[DFT-HSE06] (101) UCaLiF8 surface [I-4], outermost layer F, subsurface F and F, from the bulk band edges: ionisation energy = 9.59 eV
[r2SCAN on a learned potential's paths] monoclinic Cu2SiS3, Cu interstitial migration, ion charge: 1, path: the easiest: E_mig = 0.17 eV
[DFT-r2SCAN] Fe3PdN [Pm-3m], (110) surface, ending in half a plane of Fe over FePdN: specific surface energy = 2.10 J m⁻²
[r2SCAN+U+rVV10] MnCaCl4 [P2/m]: monolayer electron affinity = 3.10 eV, out-of-plane distance between a layer's outermost nuclei = 2.85 Å, relaxation strain of the exfoliated layer = 0.0 %, bulk interlayer spacing = 5.81 Å, closest interlayer contact distance = 3.64 Å
[DFT-r2SCAN] SrPdIn2 [Cmcm], dilute La solute (remark: it replaces Sr; with a chemical potential of -1.25 eV for the replaced atom): solution energy referenced to the solute's elemental chemical potential = -1.53 eV
[DFT-HSE06] (001) monoclinic Nb2SrO6 surface, outermost layer 2 O, subsurface Sr, from the bulk band edges: E_vac − E_CBM = 3.10 eV
[r2SCAN+rVV10 with HSE06 band edges] In2AsP [P-4m2], As-on-In antisite (As(In)) (remark: further charges may be stable): number of unpaired electrons per defect of charge +2 = 0.00, number of unpaired electrons per defect of charge +1 = 1, number of unpaired electrons per defect of charge 0 = 0.00
[r2SCAN+rVV10 with HSE06 band edges] Ga4GeSb2Te [I-42m], Sb-on-Ge antisite (Sb(Ge)), defect formation energy minimized over growth conditions: defect formation energy at mid-gap = 0.44 eV